* K4AsP3H4 (space group P1): r2SCAN (remark: doubtful: it includes the strain energy of another functional's geometry) energy of mixing from KPH and KAsH in the P1 structure 3.495 meV/atom
* cubic FeCo2Ga (space group Fm-3m), hafnium at the gallium position (HfGa), doped with 25% hafnium: PBEsol lattice constant a 5.736 Å, mean distance from the doped site to its 8 nearest neighbours 2.534 Å, change in volume per atom 4.082 %
* delafossite CuInO2, phosphorus at the oxygen position (PO), sublattice concentration 1/14: PBEsol net spin moment of the cell 1 μB, largest spin moment on one atom 0.103 μB
* monoclinic Bi2Sb2S3Te3 (space group Pm): HSE06+D3(BJ) (remark: doubtful: it includes the strain energy of another functional's geometry) formation energy -0.25 eV/atom
* monoclinic BaCuSbSe3 (space group P21/m): HISS computed smallest direct gap 1.625 eV
* monoclinic ZnPVO5 (space group C2/c), neutral antisite phosphorus on the vanadium sublattice (P_{V}), 32-atom host supercell: r²SCAN+D3(BJ) net spin moment of the cell 6 μB, largest spin moment on one atom 1.617 μB
* (11-20)-oriented rhombohedral Hf6AlN surface (space group R-3), 12.4 Å thick: r2SCAN mean distance to the nearest neighbour 2.290 Å, distance between the film's outermost nuclei 11.42 Å, shortest distance between two atoms 2.060 Å
* (100)-oriented tetragonal LaVNiP2 surface (space group I-4m2), 5.7 Å thick: r²SCAN+rVV10 (remark: doubtful: it includes the strain energy of another functional's geometry) surface energy 1.82 J/m2
* (110)-oriented tetragonal Ta3NbMo2 surface (space group P4/mmm), 4.5 Å thick: SG4 density of states within about 0.2 eV of the Fermi level 1.302 states/eV per atom
* cubic Mg2Sc6CO (space group Fm-3m), neutral vacant carbon site (VC), 40 atoms per supercell, pure elements as reference: r²SCAN+D3(BJ) formation energy 2.71 eV
* rhombohedral Hg2SeTe (space group R3m), lithium at the mercury position (LiHg) (site 1 of 8), doped with 4.17% lithium: optB88-vdW computed gap between filled and empty levels 0.000 eV
* orthorhombic LaRhSi2 (space group Cmcm): rev-vdW-DF2 (remark: doubtful: it includes the strain energy of another functional's geometry) formation energy -0.88 eV/atom
* TiPd7Cu4 (space group P-3m1): PBEsol lowest optical phonon at the zone centre (negative if imaginary) 51.27 cm⁻¹
* trigonal Sc5AlN6 (space group P-3m1), hafnium at the scandium position (HfSc) (site 3 of 3), sublattice concentration 1/20: r2SCAN lattice constant a 3.134 Å, lattice constant c 15.32 Å, mean distance from the doped site to its 6 nearest neighbours 2.206 Å, change in volume per atom 0.001 %
* (001)-oriented monoclinic CsAgTeS3 surface (space group P21/c), 4.1 Å thick: HISS+SOC computed band gap 1.55 eV [observed: bulk CsAgTeS3 (β-KAgTeS3 type): band gap = 2.4 eV]
* orthorhombic cordierite Mg2Al4Si5O18: PBEsol computed widest gap near the Fermi level 4.851 eV, computed gap between filled and empty levels 4.851 eV
* monoclinic SrYCuS3 (space group P21/m), neutral vacant yttrium site (VY), 36-atom host supercell: r2SCAN mean outward shift of the defect site's first shell of neighbours 0.153 Å, largest shift of a host atom 0.323 Å
* (110)-oriented cubic GdPdBi surface (space group F-43m), 11.8 Å thick: HSE06 magnetic moment 2.34 μB/atom
* KPF6 (space group R-3), (11-20) surface, 3.7 Å film: vdW-DF-cx ionization potential 8.69 eV
* Y2TeSe (space group R3m), neutral Te-on-Se antisite, 28-atom cell: r2SCAN mean outward shift of the defect site's first shell of neighbours 0.104 Å, largest shift of a host atom 0.111 Å
* TiCo4Au (space group F-43m), V substituting for Ti, 1 in 4: PBEsol (remark: doubtful: two programs disagree under PBEsol) net spin moment of the cell 18.81 μB
* orthorhombic In5Al (space group Cmmm): PBEsol formation energy 0.07 eV/atom
* (110)-oriented tetragonal LaPt2SnP surface (space group P4/nmm), 4.5 Å thick: HSE06 work function 4.06 eV
* tetragonal MgRhCo2C (space group P4/mmm), neutral antisite carbon on the cobalt sublattice (CCo), 30 atoms per supercell, pure elements as reference: r2SCAN (remark: doubtful: the cell isn't fully relaxed) formation energy 2.30 eV
* tetragonal CoCr2O4 (space group I41/amd), gallium at the cobalt position (GaCo), sublattice concentration 1/4: r2SCAN substitution energy -0.07 eV
* (100)-oriented tetragonal NdNi2P2 surface (space group I4/mmm), 3.9 Å thick: PBEsol surface energy 1.58 J/m2
* triclinic CdGa2Se2Te2 (space group P1), germanium at the gallium position (GeGa) (site 1 of 2), sublattice concentration 1/10: PBEsol (remark: doubtful: the moment doesn't fit the electron count, so bands are partly filled on this k-mesh) net spin moment of the cell 0.893 μB, largest spin moment on one atom 0.123 μB
* Sc4RhZnGa2 (space group R-3m), neutral Ga vacancy, 32-atom cell, from the pure elements: PBEsol formation energy 1.96 eV
* (11-20)-oriented trigonal BaSrPd2P2 surface (space group P-3m1), 8.3 Å thick: HISS ionization potential 3.55 eV
* trigonal P2WO8 (space group P-3m1): r2SCAN (remark: doubtful) hole mass (harmonic mean over directions) 6.113 m_e
* WMoS3Se, sheet: HISS (remark: doubtful) electron affinity 3.80 eV
* YMn2Ge2 (space group I4/mmm), (100) surface, 7.8 Å film: PBEsol magnetic moment 0.84 μB/atom